Computed values

Formula  Symmetry  Case  Theory  Result
CdxMg1−xGeAs2 (x = 0.125)  No. 122  configurationally random alloy  r²SCAN+rVV10  average Cd–As nearest-neighbor distance 2.64 angstrom; average Mg–As nearest-neighbor distance 2.61 angstrom
orthorhombic Mo2O11P2  No. 62  tungsten substitutional on molybdenum (W_Mo), crystallographic site 4c, frac. coords. [-0.0, 0.25, 0.22]  DFT-HSE06  (+2/0) defect level above the top of the valence band 0.75 eV; (+2/0) defect level below the bottom of the conduction band 3.47 eV